La4Ti3O12 (R-3), -0.8% biaxial strain in the (0001) plane by DFT (r2SCAN) → strain perpendicular to the (0001) plane 0.651 %
Rh5Co (P-3m1), +1% biaxial strain in the (0001) plane by DFT-PBEsol → strain perpendicular to the (0001) plane -0.510 %
2H-YCuO₂ (P6₃/mmc), (0001) biaxial strain, ε = -1.5% by hybrid DFT (HSE06) → strain perpendicular to the (0001) plane 0.907 %
TaNbS₄ (P3̄m1), (0001) biaxial strain, ε = +2% by r²SCAN+D3(BJ) → strain perpendicular to the (0001) plane -0.610 %
Ta₂GaSe₂ (R3̄m), (0001) biaxial strain, ε = +0.75% by r²SCAN+D3(BJ) → strain perpendicular to the (0001) plane -0.698 %
BiSb₃S₃ (R3̄m), (0001) biaxial strain, ε = +2% by r²SCAN+D3(BJ) → strain perpendicular to the (0001) plane -2.992 %
NaLiGeTeO₆ (R3), (0001) biaxial strain, ε = +1% by hybrid DFT (HSE06) → strain perpendicular to the (0001) plane -0.476 %
Sn₉Si₇ (P3m1), (0001) biaxial strain, ε = +0.75% by DFT (r2SCAN) → strain perpendicular to the (0001) plane -0.325 %